{"compound": "gaseous SiF4(thf)", "system": "name: tetrafluoro(tetrahydrofuran)silicon", "method": "ωB97M-V//ωB97X-D3(BJ)", "remark": "not checked against measurements; the ion is at best metastable; a dipole-bound anion wouldn't show in this basis", "adiabatic electron affinity (the anion is in loosely held pieces) [eV]": -0.30}
{"compound": "gaseous P(tBu)Cl", "system": "name: (tert-butyl)chlorophosphorus", "method": "ωB97M-V//ωB97X-D3(BJ)", "remark": "not checked against measurements", "adiabatic electron affinity [eV]": 1.31}